| Crystal | Symmetry | Case | Theory | Remark | Result |
|---|---|---|---|---|---|
| ordered ZnGe0.5Si0.5N2 | P2_1 | Ge vacancy | r2SCAN with HSE06 band edges | - | ZPL energy for electron capture by the +1 charge state 2.24 eV; lattice reorganization energy λ (e⁻ capture, initial q = +1) 0.89 eV; average phonon energy for electron capture in charge state +1 65 meV; lower bound to the Huang-Rhys S factor for electron capture at a centre in charge state +1 13.8; configuration-coordinate crossing-point barrier for electron capture by the +1 charge state 0.51 eV; photoluminescence peak energy for radiative recombination of a conduction-band electron with the defect in charge state +1 1.35 eV |
| (001)-oriented Bi2SnLa4 surface | I-42d | terminated by half a layer of Bi, with 2 La beneath | r2SCAN+rVV10 | - | Bi surface-atom displacement along the outward normal, referenced to the slab center -0.14 Å |
| NbMg2LaN4 | Pmn2_1 | La vacancy | r2SCAN with HSE06 band edges | further charges may be stable | ZPL energy for electron capture by the -2 charge state 2.12 eV; lattice reorganization energy λ (e⁻ capture, initial q = -2) 0.49 eV; average phonon energy for electron capture in charge state -2 64 meV; lower bound to the Huang-Rhys S factor for electron capture at a centre in charge state -2 7.7; configuration-coordinate crossing-point barrier for electron capture by the -2 charge state 1.34 eV; photoluminescence peak energy for radiative recombination of a conduction-band electron with the defect in charge state -2 1.63 eV |
| SnBiSbO6 | P-31c | Sn vacancy | r2SCAN with HSE06 band edges | further charges may be stable | (+/-) CTL above the VBM 0.60 eV; (+/-) CTL below the CBM 2.84 eV; (-/2-) CTL above the VBM 0.89 eV; (-/2-) CTL below the CBM 2.55 eV; (2-/3-) CTL above the VBM 0.95 eV; (2-/3-) CTL below the CBM 2.49 eV |